Computed values

Within PBE, Si6C3SnGe2 [Cm, No. 8] is found to have a K0 of 101 GPa.